Calculated properties

tetragonal Fe2GaTi3 in #123, (110) surface, 6.2 Å film; r²SCAN; density of states N(E) averaged over approximately EF ± 0.2 eV: 0.851 states/eV per atom